Ni2Bi3 (P-3m1)
functional: r2SCAN
DOS within ~0.2 eV of E_F: 0.624 states/eV per atom

ordered Hf0.5Ti0.5C (R-3m)
functional: PBE
ρ_0λ along c: 23.44 10⁻¹⁶ Ω m²

Ni2Ge (P6_3/mmc), under 10 GPa
functional: LAK
calculated bandgap energy: 0.00 eV

ordered InP0.25As0.75 (Pmm2)
functional: AM05
average volume per atom: 28.0 Å3/atom

PtCu4 (R-3m)
functional: WC
calculated bandgap energy: 0.00 eV

ordered Sn0.5Ge0.5 (R-3m), +0.75% axial strain in the [11-20] direction
functional: PET-MAD-S 1.6 (machine-learned potential)
energy difference ΔE with respect to the unstrained lattice: 0.365 meV atom⁻¹
uniaxial stress (+ tensile, − compressive): 0.522 GPa

TiNiSi (F-43m)
functional: PBEsol
CBM effective mass: 0.87 m0

AgCu2Al (P-6m2)
functional: RPBE
remark: doubtful
DOS within ~0.2 eV of E_F: 0.202 states/eV per atom

ordered TiS1.25Se0.75 (P3m1), ordered P3m1 structure with 30% unlike-atom pairs
functional: PET-MAD-S 1.6 (machine-learned potential)
remark: doubtful: it includes the strain energy of another functional's geometry
heat of formation: -1.27 eV per atom

Cs2In2Br3Cl3 (Fmm2)
functional: PBEsol
CBM effective mass: 0.26 m0

Ti4CN (I-4m2)
functional: rSCAN
DOS within ~0.2 eV of E_F: 0.483 states/eV per atom

ordered TaMoGe0.5Si3.5 (Imm2)
functional: r2SCAN+rVV10
remark: doubtful: it includes the strain energy of another functional's geometry
heat of formation: -0.38 eV per atom